* Nb3Mn2Ag (space group #123): GGA-PBEsol ρ_calc 9.109 g/cm3, nearest-neighbor distance averaged over all atoms 2.654 Å, a-axis lattice constant 2.960 Å, cell parameter along the c axis 10.33 Å, d_avg (Nb site to first-shell neighbours) 2.705 Å
* MoTi2S4Se2 (space group #164): r2SCAN+rVV10 ρ_calc 4.494 g/cm3, nearest-neighbor distance averaged over all atoms 2.444 Å, a-axis lattice constant 3.392 Å, cell parameter along the c axis 17.73 Å, mean distance between the titanium site and the 6 closest atoms 2.468 Å
* Sc3C (space group R-3c): r²SCAN ρ_calc 3.166 g/cm3, nearest-neighbor distance averaged over all atoms 2.310 Å, a-axis lattice constant 5.721 Å, cell parameter along the c axis 16.30 Å, mean distance between the carbon site and the 6 closest atoms 2.310 Å
* TiSb2O6F2 (space group #164): r2SCAN+D3(BJ) ρ_calc 4.730 g/cm3, a-axis lattice constant 5.894 Å
* Li5CuO2Te (space group #123): GGA-PBEsol ρ_calc 3.331 g/cm3, nearest-neighbor distance averaged over all atoms 2.052 Å, a-axis lattice constant 4.015 Å, cell parameter along the c axis 7.974 Å, mean distance between the lithium site and the 2 closest atoms 2.056 Å
* UMn2 (space group Cmcm): r²SCAN ρ_calc 13.84 g/cm3, nearest-neighbor distance averaged over all atoms 2.388 Å, a-axis lattice constant 4.974 Å, b 7.559 Å, cell parameter along the c axis 8.882 Å, d_avg (Mn site to first-shell neighbours) 2.618 Å [lab value: UMn2 (C15, Fd-3m): density 12.57 g/cm³]
* TaPt2Cu (space group #123): r²SCAN ρ_calc 17.73 g/cm3, nearest-neighbor distance averaged over all atoms 2.692 Å, a-axis lattice constant 2.852 Å, cell parameter along the c axis 7.310 Å, mean distance between the platinum site and the 12 closest atoms 2.765 Å
* Sc4PtAg3 (space group #123): r²SCAN ρ_calc 7.506 g/cm3, nearest-neighbor distance averaged over all atoms 2.908 Å, a-axis lattice constant 3.366 Å, cell parameter along the c axis 13.64 Å, mean distance between the platinum site and the 8 closest atoms 2.853 Å